DFT results

formula & symmetry & case & functional & result \\
\hline
SiGe3 & R3m, no. 160 & biaxially strained by +3% in the (0001) plane & MACE-MPA-0 (machine-learned potential) & lowest Γ-point phonon frequency excluding acoustic modes (imaginary reported as negative) 58.26 cm^-1 \\
TiMnRhGe (titanium manganese rhodium germanide) & F-43m, no. 216 & biaxially strained by -0.8% in the (001) plane & r²SCAN & lowest Γ-point phonon frequency excluding acoustic modes (imaginary reported as negative) 216.8 cm^-1 \\
SnCo3Ge2 & P6/mmm & - & HSE & lowest Γ-point phonon frequency excluding acoustic modes (imaginary reported as negative) 102.9 cm^-1 \\
C38-type manganese aluminum germanide & - & under 5 GPa & PET-OMat-S (machine-learned potential) & lowest Γ-point phonon frequency excluding acoustic modes (imaginary reported as negative) 125.2 cm^-1 \\
Sc6WO12 & R-3 & - & r²SCAN & lowest Γ-point phonon frequency excluding acoustic modes (imaginary reported as negative) 135.1 cm^-1 \\
MgY2SnO6 & R-3 & - & DFT-LDA & lowest Γ-point phonon frequency excluding acoustic modes (imaginary reported as negative) 149.7 cm^-1; ε_∞ (isotropic average) 4.145; long-wavelength index of refraction (isotropic average) 2.036; linear birefringence (e-ray index minus o-ray index) -0.029 \\
RbCoSe2 & I-4m2 & - & GGA-PBEsol & lowest Γ-point phonon frequency excluding acoustic modes (imaginary reported as negative) 83.56 cm^-1 \\
Ba2Sr3Pd & Immm & -2.4% biaxial strain in the (001) plane, other dimensions held & HSE & lowest Γ-point phonon frequency excluding acoustic modes (imaginary reported as negative) 31.15 cm^-1 \\